- reaction Ru(Me-amd)2* + O* → Ru(CH3NC(CH3)NCH2)(Me-amd)* + OH* on Ru(0001), Me-amd: N,N'-dimethylacetamidinate: r2SCAN+rVV10//rev-vdW-DF2 (remark: the same calculation in rev-vdW-DF2 missed its lab check) E_TS − E_IS, with the reactants adsorbed separately as the initial state 1.55 eV
- hydrogenation of the surface acac ligand to Hacac* by HCOOH*, leaving HCOO*, on Mo(110), Hacac: acetylacetone (enol), acac: acetylacetonate: rev-vdW-DF2 (remark: this method missed its lab check) E_TS − E_IS, with the reactants adsorbed separately as the initial state 0.46 eV
- the reaction Rh(acac)3* + H* → Rh(acac)2* + Hacac* on Rh(111), Hacac: acetylacetone (enol), acac: acetylacetonate: RPBE//rev-vdW-DF2 (remark: only an estimate, as no saddle converged) E_TS − E_IS, with the reactants adsorbed separately as the initial state 1.60 eV
- elementary step BH₃* + F* ⟶ BH₂* + HF* on F-precovered Ir(111) at 7.8 F per nm², 1.03 nm² cell: optB88-vdW//rev-vdW-DF2 (remark: the same calculation in rev-vdW-DF2 missed its lab check on clean surfaces' barriers) E_TS − E_IS, with the reactants adsorbed separately as the initial state 0.62 eV, transition-state energy relative to that on the clean surface, both referenced to the gas phase 0.08 eV